Computed values

compound  system  method  remark  total energy relative to the wurtzite structure [meV per formula unit]
layered hexagonal Al0.67Sc0.33N co-doped with 2.08 cat% Zn and 2.08 cat% Ti, held flat  cell and ions relaxed to zero stress, single Al30Sc16TiZnN48 SQS cell  DFT (PBEsol)  not checked against measurements  30.8
zinc blende Al0.75Sc0.25N with Zn on 4.17% of the cation sites and Si on 4.17% of the cation sites  stress-free, one quasi-random Al32Sc12Si2Zn2N48 cell  HSE06 on r2SCAN+rVV10 geometries  not checked against measurements  108.1
sphalerite-type GaN with Mg and W occupying 37.5% and 12.5% of the cation sublattice, respectively  cell and ions relaxed to zero stress, single Ga24Mg18W6N48 SQS cell  DFT (PBEsol)  not checked against measurements  -28.4
germanium-doped zinc blende ZnO, 2.08% of cation sites, with vacancy compensation on 2.08% of cation sites  cell and ions relaxed to zero stress, single Zn46GeO48 SQS cell  DFT (PBEsol)  not checked against measurements  16.0
layered hexagonal AlN co-doped with 8.33 cat% Be and 8.33 cat% Ge, held flat  cell and ions relaxed to zero stress, single Al40Be4Ge4N48 SQS cell  HSE06 on r2SCAN+rVV10 geometries  not checked against measurements  255.1
rock-salt AlN co-doped with 8.33 at.% Ca and 8.33 at.% Sn (cation basis)  cell and ions relaxed to zero stress, single Al40Ca4Sn4N48 SQS cell  DFT (PBEsol)  the same calculation in r2SCAN+rVV10 missed its lab check  250.2
layered hexagonal Al0.67Sc0.33N co-doped with 8.33 cat% Zn and 8.33 cat% Si, held flat  cell and ions relaxed to zero stress, single Al24Sc16Si4Zn4N48 SQS cell  DFT (r2SCAN)  not checked against measurements  125.1
layered hexagonal ZnO co-doped with 25 cat% Li and 25 cat% In, held flat  cell and ions relaxed to zero stress, single Zn24Li12In12O48 SQS cell  DFT (LDA)  not checked against measurements  44.8
rock-salt ZnO co-doped with 8.33 at.% Li and 8.33 at.% Sc (cation basis)  cell and ions relaxed to zero stress, single Zn40Li4Sc4O48 SQS cell  DFT (r2SCAN)  the same calculation in r2SCAN+rVV10 missed its lab check  87.6
zinc blende polymorph of Al0.67Sc0.33N with an anion-site As fraction of 2.08%  cell and ions relaxed to zero stress, single Al32Sc16N47As SQS cell  HSE06 on r2SCAN+rVV10 geometries  not checked against measurements  108.7
lanthanum-doped zinc blende ZnO, 4.17% of cation sites, with vacancy compensation on 2.08% of cation sites  cell and ions relaxed to zero stress, single Zn45La2O48 SQS cell  DFT (PBEsol)  not checked against measurements  13.4
Al0.75Sc0.25N in the zinc blende structure with compensating vacancy concentrations of 2.08% on the cation sublattice and 2.08% on the nitrogen sublattice  cell and ions relaxed to zero stress, single Al35Sc12N47 SQS cell  DFT (r2SCAN)  not checked against measurements  124.7
layered hexagonal Al0.67Sc0.33N co-doped with 8.33 cat% Zn and 8.33 cat% Ti, held flat  cell and ions relaxed to zero stress, single Al24Sc16Ti4Zn4N48 SQS cell  DFT (LDA)  not checked against measurements  5.7
zinc blende GaN with Fe on 8.33% of the cation sites  stress-free, one quasi-random Ga44Fe4N48 cell  r2SCAN+rVV10  not checked against measurements; an electronic state is unsure  15.0
layered hexagonal (held flat) GaN with Mg on 25% of the cation sites and W on 8.33% of the cation sites  stress-free, one quasi-random Ga32Mg12W4N48 cell  DFT (r2SCAN)  not checked against measurements  268.5
rock-salt GaN co-doped with 6.25 at.% Mg and 2.08 at.% W (cation basis)  cell and ions relaxed to zero stress, single Ga44Mg3WN48 SQS cell  DFT (LDA)  the same calculation in r2SCAN+rVV10 missed its lab check  740.6